First-principles data

Task: estimate the DFT-r2SCAN result for a (0 1 0)-oriented MnFeGe surface [Pmmn] (MnFeGe-terminated, with MnFeGe beneath).
Answer: site-projected magnetic moment of the outermost Mn atoms 3.89 Bohr magnetons and site-projected magnetic moment of the outermost Fe atoms 2.81 Bohr magnetons

Task: estimate the DFT-r2SCAN result for a (1 1 0)-oriented Ce4NS3Cl3 surface [Cmc21] (S-terminated, with 2 Cl beneath).
Answer: site-projected magnetic moment of the outermost Ce atoms 0.94 Bohr magnetons

Q: What does r2SCAN+rVV10 give for a (0001)-oriented KGdS2 surface [R-3m] (terminated by a half layer of K, with S beneath)?
A: The site-projected magnetic moment of the outermost Gd atoms is 6.96 Bohr magnetons.

Q: What does DFT-r2SCAN give for the (111) surface of LiBa2Cu3O6 [Fmmm] (ending in O over LiCu2O3)?
A: The site-projected magnetic moment of the outermost Cu atoms is 0.05 Bohr magnetons.

Q: What does DFT-r2SCAN give for a (1 0 2)-oriented CoPd3 surface [P4/mmm] (Pd-terminated, with CoPd beneath)?
A: The site-projected magnetic moment of the outermost Pd atoms is 0.29 Bohr magnetons and the site-projected magnetic moment of the outermost Co atoms is 2.30 Bohr magnetons.

Q: What does r2SCAN+U give for the (100) surface of CuMnSbO6 [P42nm] (ending in 3 O over CuMnSb, pattern: 1 of 2 that end so)?
A: The site-projected magnetic moment of the outermost Mn atoms is 2.56 Bohr magnetons and the site-projected magnetic moment of the outermost Cu atoms is 0.05 Bohr magnetons.

Q: What does DFT-r2SCAN give for a (1 1 0)-oriented GdPt4In surface [F-43m] (terminated by a half layer of Pt, with GdPt2In beneath)?
A: The site-projected magnetic moment of the outermost Gd atoms is 7.02 Bohr magnetons.

Q: What does DFT-r2SCAN give for a (1 1 2)-oriented DyFe2SiC surface [Cmcm] (Fe-terminated, with Si beneath) (remark: 4f moments left out)?
A: The site-projected magnetic moment of the outermost Fe atoms is 2.11 Bohr magnetons.

Task: estimate the DFT-r2SCAN result for the (010) surface of Mn3Si [Pmmn] (ending in half a plane of Mn over MnSi).
Answer: site-projected magnetic moment of the outermost Mn atoms 3.93 Bohr magnetons

Q: What does DFT-r2SCAN give for the (110) surface of Ti3Sn [Pm-3m] (ending in half a plane of Ti over TiSn)?
A: The site-projected magnetic moment of the outermost Ti atoms is 1.50 Bohr magnetons.

Task: estimate the DFT-r2SCAN result for a (0 1 2)-oriented V6O13 surface [Fmmm] (terminated by 0.5 O (out of VO), with V beneath).
Answer: site-projected magnetic moment of the outermost V atoms 1.53 Bohr magnetons

Q: What does r2SCAN+rVV10 give for a (0 0 1)-oriented C9H4FeN2O4 surface [P21/c] (terminated by H (out of CH2), with N (out of CN), C (out of CH), H (out of CH), C (out of CN), N, CH (out of CH2) and C beneath)?
A: The site-projected magnetic moment of the outermost Fe atoms is 3.31 Bohr magnetons.

Q: What does DFT-r2SCAN give for a (0 1 0)-oriented NaSr2OsO6 surface [P21/c] (O-terminated, with O beneath)?
A: The site-projected magnetic moment of the outermost Os atoms is 0.26 Bohr magnetons.

Task: estimate the DFT-r2SCAN result for a (0 0 1)-oriented Mn2Ir surface [Cmcm] (Mn2Ir-terminated, with Mn2Ir beneath).
Answer: site-projected magnetic moment of the outermost Mn atoms 4.04 Bohr magnetons

Q: What does DFT-r2SCAN give for the (001) surface of CoGa2Al [Cmcm] (ending in Ga over CoAl)?
A: The site-projected magnetic moment of the outermost Co atoms is 0.75 Bohr magnetons.

Task: estimate the DFT-r2SCAN result for the (010) surface of Cu2MnSiS4 [Pmn21] (ending in 2 S over 2 Cu).
Answer: site-projected magnetic moment of the outermost Mn atoms 4.18 Bohr magnetons

Q: What does DFT-r2SCAN give for a (0001)-oriented TaCo3 surface [R-3m] (Ta-terminated, with 3 Co beneath)?
A: The site-projected magnetic moment of the outermost Co atoms is 1.43 Bohr magnetons.

Q: What does DFT-r2SCAN give for a (1 0 0)-oriented Cr2VTe4 surface [C2/m] (terminated by a half layer of V, with Te beneath)?
A: The site-projected magnetic moment of the outermost V atoms is 2.55 Bohr magnetons and the site-projected magnetic moment of the outermost Cr atoms is 3.30 Bohr magnetons.

Q: What does DFT-r2SCAN give for a (10-10)-oriented Fe(IO3)3 surface [P63] (O-terminated, with O, I and O beneath)?
A: The site-projected magnetic moment of the outermost Fe atoms is 3.74 Bohr magnetons.

Q: What does DFT-r2SCAN give for a (1 1 0)-oriented La21Mn8C12Bi7 surface [Fm-3m] (terminated by 2 Bi, with 2 La and 4 La beneath)?
A: The site-projected magnetic moment of the outermost Mn atoms is 3.05 Bohr magnetons.

Q: What does DFT-r2SCAN give for the (111) surface of CeSn3 [Pm-3m] (ending in CeSn3 over CeSn3)?
A: The site-projected magnetic moment of the outermost Ce atoms is 1.02 Bohr magnetons.

Q: What does DFT-r2SCAN give for a (10-11)-oriented FeTi2(PO4)3 surface [R-3c] (terminated by a half layer of PO2, with O beneath)?
A: The site-projected magnetic moment of the outermost Fe atoms is 3.38 Bohr magnetons.

Task: estimate the DFT-r2SCAN result for the (010) surface of Gd2Ni2In [Cmmm] (ending in half a plane of In over Gd).
Answer: site-projected magnetic moment of the outermost Gd atoms 7.09 Bohr magnetons

Task: estimate the r2SCAN+U result for a (0 1 0)-oriented BaMn(PO4)F2 surface [P21/c] (O-terminated, with Ba beneath).
Answer: site-projected magnetic moment of the outermost Mn atoms 3.31 Bohr magnetons